{"formula": "orthorhombic ScYGe2", "sg": "Pmc21", "xc": "r2SCAN", "intraband plasma frequency [eV]": 3.62, "Fermi velocity vF (rms) [×10⁵ m/s]": 4.96, "electrical resistivity times electron MFP [×10⁻¹⁶ Ω m²]": 19.0, "minimum plasma frequency [eV]": 2.08, "largest principal plasma frequency [eV]": 5.34, "ρ × λ (best axis) [×10⁻¹⁶ Ω m²]": 8.89}
{"formula": "tetragonal Ni2MnTa", "sg": "P4/mmm", "xc": "r2SCAN", "intraband plasma frequency [eV]": 4.36, "Fermi velocity vF (rms) [×10⁵ m/s]": 4.81, "electrical resistivity times electron MFP [×10⁻¹⁶ Ω m²]": 13.8, "minimum plasma frequency [eV]": 4.32, "largest principal plasma frequency [eV]": 4.38, "ρ × λ (best axis) [×10⁻¹⁶ Ω m²]": 13.6}
{"formula": "orthorhombic ZnPdY3", "sg": "Fmmm", "xc": "r2SCAN", "intraband plasma frequency [eV]": 2.56, "Fermi velocity vF (rms) [×10⁵ m/s]": 2.90, "electrical resistivity times electron MFP [×10⁻¹⁶ Ω m²]": 23.8, "minimum plasma frequency [eV]": 1.69, "largest principal plasma frequency [eV]": 3.26, "ρ × λ (best axis) [×10⁻¹⁶ Ω m²]": 15.4}
{"formula": "tetragonal IrMg8", "sg": "I4/mmm", "xc": "r2SCAN", "intraband plasma frequency [eV]": 5.27, "Fermi velocity vF (rms) [×10⁵ m/s]": 7.96, "electrical resistivity times electron MFP [×10⁻¹⁶ Ω m²]": 14.5, "minimum plasma frequency [eV]": 5.08, "largest principal plasma frequency [eV]": 5.65, "ρ × λ (best axis) [×10⁻¹⁶ Ω m²]": 13.2}
{"formula": "BaCaPd2Ga2", "sg": "P-3m1", "xc": "r2SCAN", "intraband plasma frequency [eV]": 4.51, "Fermi velocity vF (rms) [×10⁵ m/s]": 6.24, "electrical resistivity times electron MFP [×10⁻¹⁶ Ω m²]": 17.2, "minimum plasma frequency [eV]": 1.56, "largest principal plasma frequency [eV]": 5.41, "ρ × λ (best axis) [×10⁻¹⁶ Ω m²]": 12.2}
{"formula": "Ca3Cu2Zn9", "sg": "Immm", "xc": "r2SCAN", "intraband plasma frequency [eV]": 4.81, "Fermi velocity vF (rms) [×10⁵ m/s]": 6.56, "electrical resistivity times electron MFP [×10⁻¹⁶ Ω m²]": 15.0, "minimum plasma frequency [eV]": 4.36, "largest principal plasma frequency [eV]": 5.35, "ρ × λ (best axis) [×10⁻¹⁶ Ω m²]": 12.4}
{"formula": "Mg6NiIn3", "sg": "Pnnm", "xc": "r2SCAN", "intraband plasma frequency [eV]": 4.74, "Fermi velocity vF (rms) [×10⁵ m/s]": 7.20, "electrical resistivity times electron MFP [×10⁻¹⁶ Ω m²]": 16.7, "minimum plasma frequency [eV]": 4.16, "largest principal plasma frequency [eV]": 5.55, "ρ × λ (best axis) [×10⁻¹⁶ Ω m²]": 12.4}
{"formula": "monoclinic Nb5Se2S2", "sg": "C2/m", "xc": "r2SCAN", "intraband plasma frequency [eV]": 3.16, "Fermi velocity vF (rms) [×10⁵ m/s]": 3.65, "electrical resistivity times electron MFP [×10⁻¹⁶ Ω m²]": 20.5, "minimum plasma frequency [eV]": 2.72, "largest principal plasma frequency [eV]": 3.82, "ρ × λ (best axis) [×10⁻¹⁶ Ω m²]": 14.7}